Calculated properties

crystal; space group; system; method; remark; result; experiment
InVSe2; P-6m2; (11-20) surface, 4.9 Å film; HSE; doubtful; calculated Eg^dir 0.619 eV; -
Rh2O3(II)-type gallia; -; (100) surface, 7.4 Å film; HISS; -; calculated Eg^dir 5.158 eV; bulk Ga2O3 (β, C2/m): smallest direct gap 4.9 eV (ARPES)
Sn2ZrF8; C2/m; -; HISS; -; "calculated Eg^dir 5.559 eV; orientationally averaged effective hole mass (harmonic average) 1.081 m0"; -
NaSrBi; -; (10-10) film, about 7 Å thick (on the ordered crystal's own axes), with Ba for the outermost Sr; DFT-LDA; -; calculated Eg^dir 0.319 eV; -
KAuCl2; C2/m; (010) surface, 14.8 Å film; HSE; -; calculated Eg^dir 4.866 eV; -
YBiO4; C2/c; (010) surface, 11.0 Å film; r²SCAN; -; calculated Eg^dir 1.540 eV; -
CoAsO4; Imma; (110) surface, 8.0 Å film; r²SCAN; -; calculated Eg^dir 1.548 eV; -
In2AlAs3; Imm2; -; HSE06@PBE; -; calculated Eg^dir 0.999 eV; -
NaBGeO4; I-4; (100) surface, 7.2 Å film; HSEsol+SOC; -; calculated Eg^dir 4.539 eV; -
AlB2P2As; I-4m2; -; HSE; -; "calculated Eg^dir 1.459 eV; orientationally averaged effective hole mass (harmonic average) 0.296 m0"; -
SnHg3S4; I-42m; (100) surface, 12.0 Å film; GGA-PBEsol; -; calculated Eg^dir 0.623 eV; -
MgLaNO; Pca2_1; (100) surface, 14.2 Å film; r²SCAN; -; calculated Eg^dir 1.836 eV; -